Simulation summary

Q: What does SevenNet-l3i5+D3(BJ) (machine-learned potential) give for HfCd4SiO8 (P2/m, no. 10)?
A: The volume is 12.1 Å³/atom.

Q: What does PET-OMAD-S (machine-learned potential) give for TaCu3Al2 (P63/mmc)?
A: The heat of formation is -0.18 eV per atom.

Task: estimate the DFT (r2SCAN) result for intermetallic V5Pd (C2/m, no. 12).
Answer: d_min(Pd–first shell) 2.635 Å and longest Pd–X distance (X = first-shell neighbor) 3.042 Å

Task: estimate the r2SCAN+D4 result for C5H8NO3PTe (P21/c).
Answer: computed lowest direct bandgap 1.948 eV